At the r²SCAN+rVV10 level, ZnPdBr₆ (C2/m, No. 12) shows a mean Bader atomic volume of zinc of 11.4 Å³, a mean Bader atomic volume of palladium of 14.1 Å³ and a mean Bader atomic volume of bromine of 34.4 Å³. At the r²SCAN level, Eu₂BiS₄ (Pnma, No. 62) shows a mean Bader atomic volume of europium of 18.8 Å³, a mean Bader atomic volume of bismuth of 21.9 Å³ and a mean Bader atomic volume of sulfur of 27.9 Å³. At the r²SCAN level, Pd6AuAl (P4/mmm) shows a mean Bader atomic volume of palladium of 16.0 Å³, a mean Bader atomic volume of gold of 17.4 Å³ and a mean Bader atomic volume of aluminum of 6.8 Å³. At the r²SCAN level, Li₂USeS₂ (C2/m, No. 12) shows a mean Bader atomic volume of lithium of 4.0 Å³, a mean Bader atomic volume of uranium of 19.5 Å³, a mean Bader atomic volume of selenium of 35.7 Å³ and a mean Bader atomic volume of sulfur of 31.8 Å³. According to r²SCAN+U, vanadium dioxide (P2₁/c, No. 14) has a mean Bader atomic volume of vanadium of 6.9 Å³ and a mean Bader atomic volume of oxygen of 12.0 Å³. According to r²SCAN, lacunar spinel GaV₄Se₈ (F4̄3m, No. 216) has a mean Bader atomic volume of gallium of 14.6 Å³, a mean Bader atomic volume of vanadium of 10.3 Å³ and a mean Bader atomic volume of selenium of 26.2 Å³. According to r²SCAN, Y₅Rh₂Sb (I4/mcm, No. 140) has a mean Bader atomic volume of yttrium of 18.8 Å³, a mean Bader atomic volume of rhodium of 32.4 Å³ and a mean Bader atomic volume of antimony of 42.9 Å³. At the r²SCAN level, LiRh₃Si₂ (P3̄m1, No. 164) shows a mean Bader atomic volume of lithium of 2.7 Å³, a mean Bader atomic volume of rhodium of 16.6 Å³ and a mean Bader atomic volume of silicon of 10.3 Å³. According to r²SCAN+rVV10, C₉H₁₆O₄ (C2/c, No. 15) has a mean Bader atomic volume of carbon of 7.5 Å³, a mean Bader atomic volume of hydrogen of 5.8 Å³ and a mean Bader atomic volume of oxygen of 15.8 Å³. At the r²SCAN level, YZr₂ (Cmcm, No. 63) shows a mean Bader atomic volume of yttrium of 19.8 Å³ and a mean Bader atomic volume of zirconium of 29.4 Å³. At the r²SCAN level, NbSiAs (P4/nmm) shows a mean Bader atomic volume of niobium of 13.6 Å³, a mean Bader atomic volume of silicon of 15.3 Å³ and a mean Bader atomic volume of arsenic of 19.7 Å³. At the r²SCAN level, LaCuIn (P-62m) shows a mean Bader atomic volume of lanthanum of 23.8 Å³, a mean Bader atomic volume of copper of 20.7 Å³ and a mean Bader atomic volume of indium of 26.1 Å³.